First-principles data

PBE gives PtHo (space group Pm-3m) a volume of 21.0 Å³/atom.
r²SCAN predicts that Cu4TiSe4 (space group P-43m) has a volume of 19.7 Å³/atom.
r2SCAN+U predicts that FeVO5P (space group P-1) has a calculated least direct gap of 1.36 eV.
r²SCAN gives HfTiNi2 (space group Amm2) a volume of 14.8 Å³/atom.
r²SCAN gives double perovskite MnNiBi2O6 (space group P2_1/c) a largest atomic moment of 2.61 μB, a magnetisation of 0.51 T and a lead of parallel spins over the best other order of 4 meV per magnetic atom. In the lab, MnNiBi2O6 (monoclinic double perovskite, C2) shows a saturation moment per atom of 0.41 μB (ceramic, 5 K, magnetic hysteresis loop).
r²SCAN predicts that InSb (space group Cmcm) has a density of 6.76 g/cm³, an energy above competing phases of 183 meV/atom, a cohesive energy of 2.54 eV/atom and a states at Fermi level of 0.38 per eV per atom. Measurements on InSb (F-43m) find a cohesive energy of 2.78 eV per atom (enthalpy of atomisation). Measurements on InSb (cubic, F-43m) find a density of 5.775 g/cm³ (300 K).
r²SCAN gives V2CrO6 (space group P4_2/mnm) a density of 4.75 g/cm³, an energy above competing phases of 32 meV/atom, a cohesive energy of 5.83 eV/atom and a states at Fermi level of 0.27 per eV per atom.
HSE06 predicts that Mn2O(PO4) (space group C2/c) has a calculated band gap of 2.24 eV.
PBE predicts that NaFeCrF6 (space group P1) has a calculated band gap of 0.00 eV.
r2SCAN+rVV10 gives ScAgSe2 (space group P6_3mc) a volume of 23.4 Å³/atom.
r²SCAN gives RbVMo2O8 (space group P-3m1) a formation energy of -2.30 eV/atom.
r2SCAN+rVV10 predicts that Co2O2(SO4)·3H2O (space group I4_1) (spin polarization neglected) has a density of 3.41 g/cm³ and a cohesive energy of 4.13 eV/atom.